Formula & Space group & Case & Functional & Remark & Result \\
\hline
orthorhombic Ti5Ga2Sn & Fmmm & Vac_Ti[0] (site 1 of 3), cell size N_atoms = 32 & PBEsol & - & mean outward relaxation of the nearest neighbours around the defect -0.002 Å; greatest distance moved by any host atom 0.120 Å \\
rhombohedral In4Al3PAs6 & R3m & Al_As[0] (site 3 of 6), cell size N_atoms = 42 & r²SCAN & - & mean outward relaxation of the nearest neighbours around the defect 0.038 Å; greatest distance moved by any host atom 0.198 Å \\
OsGa2 & Fddd & neutral Ga vacancy, 36-atom cell & r²SCAN & - & mean outward relaxation of the nearest neighbours around the defect -0.084 Å; greatest distance moved by any host atom 0.287 Å \\
tetragonal TiMnFe2Ir2Al2 & P-4m2 & Vac_Ti[0], cell size N_atoms = 32 & r²SCAN & doubtful & mean outward relaxation of the nearest neighbours around the defect -0.133 Å; greatest distance moved by any host atom 0.277 Å \\
monoclinic Zr7TaC4N4 & Pm & Vac_C[0] (site 3 of 4), cell size N_atoms = 32 & r²SCAN & - & mean outward relaxation of the nearest neighbours around the defect 0.070 Å; greatest distance moved by any host atom 0.137 Å \\
triclinic In5Al2As7 & P1 & In_As[0] (site 6 of 7), cell size N_atoms = 28 & r²SCAN & - & mean outward relaxation of the nearest neighbours around the defect 0.136 Å; greatest distance moved by any host atom 0.253 Å \\
triclinic AgMnInTe3 & P1 & Ag_Mn[0], cell size N_atoms = 36 & r²SCAN & - & mean outward relaxation of the nearest neighbours around the defect 0.038 Å; greatest distance moved by any host atom 0.065 Å \\
ScZrRuAg & P4mm & neutral Ru vacancy, 32-atom cell & r²SCAN & - & mean outward relaxation of the nearest neighbours around the defect -0.035 Å; greatest distance moved by any host atom 0.082 Å \\
tetragonal LaZrGe & P4/nmm & Vac_La[0], cell size N_atoms = 24 & r²SCAN & doubtful: the result may have an error that comes from the set-up or the analysis & mean outward relaxation of the nearest neighbours around the defect 0.004 Å \\
rhombohedral Al5As2Sb3 & R3m & Vac_Al[0] (site 1 of 5), cell size N_atoms = 40 & r²SCAN & - & mean outward relaxation of the nearest neighbours around the defect -0.225 Å; greatest distance moved by any host atom 0.264 Å \\
hexagonal ScRh3B4 & P63/m & Vac_B[0] (8-fold site), cell size N_atoms = 32 & r²SCAN & - & mean outward relaxation of the nearest neighbours around the defect -0.115 Å; greatest distance moved by any host atom 0.115 Å \\
Sr3Pd & Cmcm & neutral Pd vacancy, 24-atom cell & r²SCAN & - & mean outward relaxation of the nearest neighbours around the defect 0.075 Å; greatest distance moved by any host atom 0.092 Å \\
orthorhombic Y2Sc4InN7 & Imm2 & Vac_N[0] (site 4 of 7), cell size N_atoms = 28 & r²SCAN & - & mean outward relaxation of the nearest neighbours around the defect 0.100 Å; greatest distance moved by any host atom 0.124 Å \\
Zr5Pb3 & P63/mcm & neutral Pb-on-Zr antisite (5-fold site), 32-atom cell & r²SCAN & - & mean outward relaxation of the nearest neighbours around the defect 0.076 Å; greatest distance moved by any host atom 0.119 Å \\
In6GaAlN8 & Cm & neutral N vacancy (site 3 of 8), 32-atom cell & r²SCAN & - & mean outward relaxation of the nearest neighbours around the defect 0.050 Å; greatest distance moved by any host atom 0.233 Å \\
monoclinic YScGa2N4 & P2/m & Vac_N[0] (next to 3 Ga, 1 Sc and 2 Y), cell size N_atoms = 32 & r²SCAN & - & mean outward relaxation of the nearest neighbours around the defect 0.009 Å; greatest distance moved by any host atom 0.474 Å \\
trigonal Hf5Mo5Ge6 & P321 & Vac_Mo[0] (13-fold site), cell size N_atoms = 32 & r²SCAN & - & mean outward relaxation of the nearest neighbours around the defect -0.008 Å; greatest distance moved by any host atom 0.137 Å \\
Ca3Pd2 & R-3 & neutral Ca-on-Pd antisite, 30-atom cell & r²SCAN & - & mean outward relaxation of the nearest neighbours around the defect 0.233 Å; greatest distance moved by any host atom 0.505 Å \\
rhombohedral V2CS & R-3m & Va_S[0], cell size N_atoms = 28 & r²SCAN & - & mean outward relaxation of the nearest neighbours around the defect 0.011 Å; greatest distance moved by any host atom 0.067 Å \\
hexagonal Mg3Hf3Zr & P63/m & Vac_Mg[0], cell size N_atoms = 28 & r²SCAN & - & mean outward relaxation of the nearest neighbours around the defect -0.004 Å; greatest distance moved by any host atom 0.057 Å \\
Mg2Cd4SeTe5 & Pmm2 & neutral Te vacancy (site 3 of 5), 24-atom cell & r²SCAN & - & mean outward relaxation of the nearest neighbours around the defect -0.123 Å; greatest distance moved by any host atom 0.995 Å \\
orthorhombic Mn2FeGe3 & Cmmm & Vac_Ge[0] (site 1 of 2), cell size N_atoms = 36 & r²SCAN & - & mean outward relaxation of the nearest neighbours around the defect 0.010 Å; greatest distance moved by any host atom 0.053 Å \\
monoclinic HfSbTe & C2/m & Vac_Te[0], cell size N_atoms = 30 & r²SCAN & - & mean outward relaxation of the nearest neighbours around the defect 0.155 Å; greatest distance moved by any host atom 0.165 Å \\
URuGa5 & P4/mmm & neutral Ru-on-Ga antisite (11-fold site), 28-atom cell & PBEsol & - & mean outward relaxation of the nearest neighbours around the defect -0.044 Å; greatest distance moved by any host atom 0.095 Å \\
trigonal Hf2ZrTiSe8 & P3m1 & Vac_Se[0] (site 8 of 8), cell size N_atoms = 36 & r²SCAN+D3(BJ) & - & mean outward relaxation of the nearest neighbours around the defect 0.288 Å; greatest distance moved by any host atom 0.314 Å \\
tetragonal La2Pd3InSn4 & P-4m2 & In_Sn[0] (site 1 of 3), cell size N_atoms = 30 & r²SCAN & - & mean outward relaxation of the nearest neighbours around the defect 0.025 Å; greatest distance moved by any host atom 0.035 Å \\
rhombohedral Nb2W3Mo2 & R-3m & Vac_Nb[0], cell size N_atoms = 28 & r²SCAN & - & mean outward relaxation of the nearest neighbours around the defect -0.031 Å; greatest distance moved by any host atom 0.059 Å \\
orthorhombic Sc5SbBi4 & Immm & Vac_Sc[0] (site 2 of 3), cell size N_atoms = 30 & r²SCAN & - & mean outward relaxation of the nearest neighbours around the defect -0.061 Å; greatest distance moved by any host atom 0.067 Å \\
monoclinic PtPd3Te8 & C2/m & Pt_Pd[0] (site 1 of 2), cell size N_atoms = 36 & r²SCAN & - & mean outward relaxation of the nearest neighbours around the defect -0.021 Å; greatest distance moved by any host atom 0.029 Å \\
trigonal TaW3S5Se3 & P3m1 & Vac_W[0] (site 3 of 3), cell size N_atoms = 36 & r²SCAN+D3(BJ) & - & mean outward relaxation of the nearest neighbours around the defect 0.024 Å; greatest distance moved by any host atom 0.171 Å \\
monoclinic SrPdPO5 & C2/c & Vac_O[0] (site 3 of 3), cell size N_atoms = 32 & r²SCAN & - & mean outward relaxation of the nearest neighbours around the defect -0.009 Å; greatest distance moved by any host atom 0.824 Å \\
rhombohedral HfZrVS6 & R3 & Va_Hf[0], cell size N_atoms = 36 & r²SCAN+D3(BJ) & - & mean outward relaxation of the nearest neighbours around the defect 0.030 Å; greatest distance moved by any host atom 0.287 Å \\